{"formula": "Ti3Ga", "sg": "Pm-3n, no. 223", "case": "germanium substituting for gallium (Ge_{Ga}), on 1 of 8 sublattice sites", "xc": "r2SCAN", "lattice parameter a [angstrom]": 5.053, "⟨dNN⟩ (dopant site, 12-fold coordination) [angstrom]": 2.816, "change in average atomic volume [%]": -0.136}
{"formula": "V2Ir9Zn", "sg": "P4/mmm, no. 123", "case": "titanium substituting for vanadium (Ti_{V}), on 1 of 8 sublattice sites", "xc": "HSE06", "substitution energy E_sub [eV]": -0.9}
{"formula": "HfZr2S3Se3", "sg": "Cm", "case": "sheet, 2 layers", "xc": "rev-vdW-DF2", "hole effective mass (harmonic mean over directions) [m_e]": 0.209}
{"formula": "Au3Cu2Zn3", "sg": "P-62m, no. 189", "xc": "r2SCAN", "volume per atom [Å³/atom]": 15}
{"formula": "Ti3IrRh2", "sg": "P4/mmm", "case": "Mg substituting for Ti (next to 4 Ir, 4 Rh and 4 Ti), 1 in 12", "xc": "r2SCAN", "lattice parameter a [angstrom]": 2.951, "lattice constant c [angstrom]": 10.16, "⟨dNN⟩ (dopant site, 12-fold coordination) [angstrom]": 2.779, "change in average atomic volume [%]": -0.114}
{"formula": "In2Al2N3P", "sg": "Pm, no. 6", "case": "neutral aluminum vacancy defect (Vac_{Al}) (next to 3 N and 1 P), calculated in a cell of 32 atoms", "xc": "HSE12s", "electronic DOS in a window of about ±0.4 eV centered on the Fermi energy [states/eV per atom]": 0.196}
{"formula": "In7P3As4", "sg": "Imm2, no. 44", "case": "neutral interstitial copper (Cu_{i}), calculated in a cell of 28 atoms", "xc": "HSE06", "calculated width of the largest electronic gap close to EF [eV]": 0.548, "calculated E_gap (HOMO-LUMO) [eV]": 0.000}
{"formula": "YScAs2O8", "sg": "I-4m2, no. 119", "xc": "r2SCAN", "lattice parameter a [angstrom]": 6.917, "lattice constant c [angstrom]": 6.192}
{"formula": "lanthanum oxide", "sg": "C2/m, no. 12", "case": "fluorine substituting for oxygen (F_{O}) (6-fold site), (11-20)-oriented, in-plane biaxial strain of -1%, 1 of 18 sites doped", "xc": "PBEsol", "substitution energy E_sub [eV]": 0.7}
{"formula": "Ni7Ge", "sg": "P-6m2, no. 187", "case": "cobalt substituting for nickel (Co_{Ni}) (site 1 of 3), with 7.14% cobalt", "xc": "PBEsol", "electronic DOS in a window of about ±0.4 eV centered on the Fermi energy [states/eV per atom]": 1.294, "degree of spin polarisation around EF [%]": -40.91, "net magnetic moment of the simulation cell (spin only) [μ_B]": 6.302, "largest local magnetic moment (spin contribution) [μ_B]": 1.816}
{"formula": "MgCdSSe", "sg": "Pm, no. 6", "xc": "r2SCAN+SOC", "remark": "doubtful", "hole effective mass (harmonic mean over directions) [m_e]": 0.748}
{"formula": "TiVWMn", "sg": "F-43m", "case": "(110) surface, 4.2 Å film", "xc": "HSE06", "vacuum work function [eV]": 4.5}
{"formula": "Ga6SbAs5(10-10)", "sg": "P31m, no. 157", "case": "12.1 Å thin film", "xc": "r2SCAN", "ionisation energy [eV]": 5.1}
{"formula": "MoAl", "sg": "Fd-3m", "case": "(001) surface, 9.3 Å film", "xc": "HSE06", "calculated energy gap [eV]": 0.0}
{"formula": "Cu3Sc2InO6", "sg": "C2/m", "xc": "optPBE-vdW", "conduction-band effective mass [m_e]": 0.74}
{"formula": "Ag2Cr3TaS8", "sg": "P2/m, no. 10", "xc": "r2SCAN", "remark": "not the ground state", "lattice parameter a [angstrom]": 6.021, "cell length b [angstrom]": 6.964, "lattice constant c [angstrom]": 6.435}
{"formula": "La2RuNi3", "sg": "R-3m, no. 166", "case": "zirconium substituting for lanthanum (Zr_{La}), on 1 of 8 sublattice sites", "xc": "PBEsol", "electronic DOS in a window of about ±0.4 eV centered on the Fermi energy [states/eV per atom]": 0.805}
{"formula": "Be2Sn2P3Sb", "sg": "P1, no. 1", "xc": "HSE06", "lattice parameter a [angstrom]": 5.555, "cell length b [angstrom]": 5.567, "lattice constant c [angstrom]": 6.796, "density ρ [g/cm³]": 4.537, "average nearest-neighbour interatomic distance [angstrom]": 2.305, "mean nearest-neighbour (NN) distance of antimony for a coordination number of 2 [angstrom]": 2.426}
{"formula": "Ag2Ga2SSe3", "sg": "C2", "xc": "BEEF-vdW", "conduction-band effective mass [m_e]": 0.10}
{"formula": "CaRu2SO5", "sg": "Cm, no. 8", "xc": "PBEsol", "mean nearest-neighbour (NN) distance of oxygen for a coordination number of 2 [angstrom]": 1.939, "mean nearest-neighbour (NN) distance of sulfur for a coordination number of 2 [angstrom]": 2.268}
{"formula": "Nb2Mo3", "sg": "C2/m, no. 12", "xc": "r2SCAN", "lattice parameter a [angstrom]": 13.15, "cell length b [angstrom]": 4.529, "lattice constant c [angstrom]": 2.794, "density ρ [g/cm³]": 9.541, "average nearest-neighbour interatomic distance [angstrom]": 2.717, "β angle of the conventional unit cell [degrees]": 97.92}
{"formula": "Cs2MoBr6", "sg": "Fm-3m, no. 225", "case": "tellurium substituting for bromine (Te_{Br}), on 1 of 24 sublattice sites", "xc": "PBEsol", "electronic DOS in a window of about ±0.4 eV centered on the Fermi energy [states/eV per atom]": 0.365, "degree of spin polarisation around EF [%]": 96.91, "net magnetic moment of the simulation cell (spin only) [μ_B]": 7, "largest local magnetic moment (spin contribution) [μ_B]": 1.569}
{"formula": "Cs2SrMgBr6", "sg": "Fm-3m, no. 225", "xc": "DD-r2SCANH", "calculated width of the largest electronic gap close to EF [eV]": 7.047, "calculated E_gap (HOMO-LUMO) [eV]": 7.047}
{"formula": "TiTaC2", "sg": "R-3m, no. 166", "case": "manganese substituting for tantalum (Mn_{Ta}) (site 1 of 2), with 25% manganese", "xc": "LDA", "electronic DOS in a window of about ±0.4 eV centered on the Fermi energy [states/eV per atom]": 0.299, "degree of spin polarisation around EF [%]": -9.29, "net magnetic moment of the simulation cell (spin only) [μ_B]": 1.937, "largest local magnetic moment (spin contribution) [μ_B]": 1.877}
{"formula": "Ti7Nb3(010)", "sg": "C2/m, no. 12", "case": "9.2 Å thin film", "xc": "PBEsol", "γ_surf [J m⁻²]": 2.0}
{"formula": "Zr4NiAg(101)", "sg": "P4/mcc, no. 124", "case": "8.2 Å thin film", "xc": "r2SCAN", "γ_surf [J m⁻²]": 1.7}
{"formula": "CePd2In(10-10)", "sg": "P63/mmc, no. 194", "case": "4.0 Å thin film", "expt.": "bulk CePd2In (P63/mmc): band gap = 0 eV (a metal, no gap)", "xc": "HSE12s", "calculated energy gap [eV]": 0.0}
{"formula": "InScO3", "sg": "R3m, no. 160", "xc": "r2SCAN", "volume per atom [Å³/atom]": 13}
{"formula": "Pb2SSe(110)", "sg": "I41/amd, no. 141", "case": "8.5 Å thin film", "xc": "r2SCAN+rVV10", "ionisation energy [eV]": 4.8}
{"formula": "Sc2TeS", "sg": "R3m", "xc": "r2SCAN+rVV10", "remark": "doubtful: it includes the strain energy of another functional's geometry", "E_f [eV per atom]": -1.8}
{"formula": "Ru5Pt7", "sg": "Cm, no. 8", "case": "nickel substituting for platinum (Ni_{Pt}) (site 1 of 7), on 1 of 21 sublattice sites", "xc": "PBEsol", "electronic DOS in a window of about ±0.4 eV centered on the Fermi energy [states/eV per atom]": 1.057}
{"formula": "CoNiZn2(110)", "sg": "Fm-3m, no. 225", "case": "4.0 Å thin film", "xc": "PBEsol", "vacuum work function [eV]": 4.4}